- Sr2MgAg4Sn3 [P-4m2, No. 115]: r2SCAN volume 25.1 Å³/atom
- MgZrRhZn [F-43m]: r2SCAN volume 16.8 Å³/atom
- Rb4ClF3 [Cmmm, No. 65]: r2SCAN+rVV10 volume 25.0 Å³/atom
- Ti4CoGe [P4/mcc, No. 124]: r2SCAN volume 15.6 Å³/atom
- Cu3P4S3I3 [Pnma, No. 62]: r2SCAN+rVV10 volume 25.6 Å³/atom
- SrNiRhSi2 [I-4m2, No. 119]: r2SCAN volume 17.3 Å³/atom
- MgV4AlC2 [P-6m2]: r2SCAN volume 12.5 Å³/atom
- ScCo4Si2 [P4_2/mnm, No. 136]: r2SCAN volume 12.6 Å³/atom